* gas-phase reaction BiH2(tBu) → BiH + isobutane: transition-state theory on r²SCAN-D4//PBE0-D3(BJ) (remark: not checked against measurements; the products need a change of spin) log10 of the high-pressure-limit unimolecular rate constant k∞ in s⁻¹ at 200 °C -2.1, log10 of the high-pressure-limit unimolecular rate constant k∞ in s⁻¹ at 300 °C 0.7, log10 of the high-pressure-limit unimolecular rate constant k∞ in s⁻¹ at 400 °C 2.6
* gas-phase reaction Sn(NEt2)4 → Sn(NHEt)(NEt2)3 + C2H4: transition-state theory on r²SCAN-D4//PBE0-D3(BJ) (remark: not checked against measurements) log10 of the high-pressure-limit unimolecular rate constant k∞ in s⁻¹ at 200 °C -14.1, log10 of the high-pressure-limit unimolecular rate constant k∞ in s⁻¹ at 300 °C -9.3, log10 of the high-pressure-limit unimolecular rate constant k∞ in s⁻¹ at 400 °C -5.9
* gas-phase reaction TaCl4(O2CH) → TaHCl4 + CO2: transition-state theory on PBE0-D3(BJ) (remark: not checked against measurements) log10 of the high-pressure-limit unimolecular rate constant k∞ in s⁻¹ at 200 °C -1.6, log10 of the high-pressure-limit unimolecular rate constant k∞ in s⁻¹ at 300 °C 1.0, log10 of the high-pressure-limit unimolecular rate constant k∞ in s⁻¹ at 400 °C 2.9
* the gas-phase reaction BCl2(NHiPr) → BCl2(NH2) + propene: transition-state theory on ωB97M(2)//PBE0-D3(BJ) (remark: not checked against measurements) log10 of the high-pressure-limit unimolecular rate constant k∞ in s⁻¹ at 200 °C -22.8, log10 of the high-pressure-limit unimolecular rate constant k∞ in s⁻¹ at 300 °C -16.3, log10 of the high-pressure-limit unimolecular rate constant k∞ in s⁻¹ at 400 °C -11.8
* the gas-phase reaction SiCl3(NHEt) → SiCl3(NH2) + C2H4: transition-state theory on ωB97M(2)//PBE0-D3(BJ) (remark: not checked against measurements) log10 of the high-pressure-limit unimolecular rate constant k∞ in s⁻¹ at 200 °C -21.4, log10 of the high-pressure-limit unimolecular rate constant k∞ in s⁻¹ at 300 °C -15.3, log10 of the high-pressure-limit unimolecular rate constant k∞ in s⁻¹ at 400 °C -11.0
* gas-phase reaction Bi(OMe)3 → BiH(OMe)2 + HCHO: transition-state theory on r²SCAN-D4//PBE0-D3(BJ) (remark: not checked against measurements) log10 of the high-pressure-limit unimolecular rate constant k∞ in s⁻¹ at 200 °C -3.7, log10 of the high-pressure-limit unimolecular rate constant k∞ in s⁻¹ at 300 °C -0.7, log10 of the high-pressure-limit unimolecular rate constant k∞ in s⁻¹ at 400 °C 1.4
* gas-phase reaction PH2(NEtMe) → PH3 + MeN=CHMe: transition-state theory on r²SCAN-D4//PBE0-D3(BJ) (remark: not checked against measurements) log10 of the high-pressure-limit unimolecular rate constant k∞ in s⁻¹ at 200 °C -21.0, log10 of the high-pressure-limit unimolecular rate constant k∞ in s⁻¹ at 300 °C -15.0, log10 of the high-pressure-limit unimolecular rate constant k∞ in s⁻¹ at 400 °C -10.8
* the gas-phase reaction SiH2(NMe2)2 → SiH3(NMe2) + MeN=CH2: transition-state theory on r²SCAN-D4//PBE0-D3(BJ) (remark: not checked against measurements) log10 of the high-pressure-limit unimolecular rate constant k∞ in s⁻¹ at 200 °C -17.5, log10 of the high-pressure-limit unimolecular rate constant k∞ in s⁻¹ at 300 °C -12.2, log10 of the high-pressure-limit unimolecular rate constant k∞ in s⁻¹ at 400 °C -8.4
* gas-phase reaction Mo(OEt)6 → Mo(OH)(OEt)5 + C2H4: transition-state theory on ωB97M-V//PBE0-D3(BJ) (remark: not checked against measurements) log10 of the high-pressure-limit unimolecular rate constant k∞ in s⁻¹ at 200 °C -14.3, log10 of the high-pressure-limit unimolecular rate constant k∞ in s⁻¹ at 300 °C -9.4, log10 of the high-pressure-limit unimolecular rate constant k∞ in s⁻¹ at 400 °C -5.9
* gas-phase reaction Bi(OtBu)3 → Bi(OH)(OtBu)2 + Me2C=CH2: transition-state theory on r²SCAN-D4//PBE0-D3(BJ) (remark: not checked against measurements) log10 of the high-pressure-limit unimolecular rate constant k∞ in s⁻¹ at 200 °C -9.4, log10 of the high-pressure-limit unimolecular rate constant k∞ in s⁻¹ at 300 °C -5.3, log10 of the high-pressure-limit unimolecular rate constant k∞ in s⁻¹ at 400 °C -2.4
* gas-phase reaction BH2(SMe) → BH + MeSH: transition-state theory on ωB97M(2)//PBE0-D3(BJ) (remark: not checked against measurements; the saddle lies below the separated products; the program warned about an electronic state) log10 of the high-pressure-limit unimolecular rate constant k∞ in s⁻¹ at 200 °C -33.3, log10 of the high-pressure-limit unimolecular rate constant k∞ in s⁻¹ at 300 °C -25.1, log10 of the high-pressure-limit unimolecular rate constant k∞ in s⁻¹ at 400 °C -19.3
* gas-phase reaction Ag(OEt) → Ag(OH) + C2H4: transition-state theory on ωB97M(2)//ωB97M-V (remark: not checked against measurements; the program warned about an electronic state) log10 of the high-pressure-limit unimolecular rate constant k∞ in s⁻¹ at 200 °C -10.4, log10 of the high-pressure-limit unimolecular rate constant k∞ in s⁻¹ at 300 °C -6.2, log10 of the high-pressure-limit unimolecular rate constant k∞ in s⁻¹ at 400 °C -3.3
* the gas-phase reaction TeH(nPr) → Te + C3H8: transition-state theory on ωB97M(2)//PBE0-D3(BJ) (remark: not checked against measurements; the products need a change of spin) log10 of the high-pressure-limit unimolecular rate constant k∞ in s⁻¹ at 200 °C -4.8, log10 of the high-pressure-limit unimolecular rate constant k∞ in s⁻¹ at 300 °C -1.6, log10 of the high-pressure-limit unimolecular rate constant k∞ in s⁻¹ at 400 °C 0.6
* gas-phase reaction NiHCl → Ni + HCl: transition-state theory on ωB97M-V//PBE0-D3(BJ) (remark: not checked against measurements; the program warned about an electronic state) log10 of the high-pressure-limit unimolecular rate constant k∞ in s⁻¹ at 200 °C -6.9, log10 of the high-pressure-limit unimolecular rate constant k∞ in s⁻¹ at 300 °C -3.3, log10 of the high-pressure-limit unimolecular rate constant k∞ in s⁻¹ at 400 °C -0.9
* gas-phase reaction Ta(NEtMe)5 → TaH(NEtMe)4 + MeN=CHMe: transition-state theory on PBE0-D3(BJ) (remark: not checked against measurements) log10 of the high-pressure-limit unimolecular rate constant k∞ in s⁻¹ at 200 °C -5.1, log10 of the high-pressure-limit unimolecular rate constant k∞ in s⁻¹ at 300 °C -1.9, log10 of the high-pressure-limit unimolecular rate constant k∞ in s⁻¹ at 400 °C 0.4
* gas-phase reaction W(NEtMe)5 → WH(NEtMe)4 + MeN=CHMe: transition-state theory on r²SCAN-D4//PBE0-D3(BJ) (remark: not checked against measurements; the saddle lies below the separated products) log10 of the high-pressure-limit unimolecular rate constant k∞ in s⁻¹ at 200 °C 1.0, log10 of the high-pressure-limit unimolecular rate constant k∞ in s⁻¹ at 300 °C 3.1, log10 of the high-pressure-limit unimolecular rate constant k∞ in s⁻¹ at 400 °C 4.6